HSE06+D3 gives a sheet of SbGaSe2Te (Pm) (2 layers) an energy of cleavage of 0.3 J/m2.
rVV10 gives a 2D slab of SnVS4 (No. 12) (1 layer) an energy of cleavage of 0.4 J/m2.
rVV10 gives a 2D slab of HfS2 (No. 166) (3 layers) an energy of cleavage of 0.4 J/m2.
r2SCAN+D3(BJ)-ATM predicts that a sheet of Y2O2BrI (P4mm) (2 layers) has an energy of cleavage of 0.2 J/m2.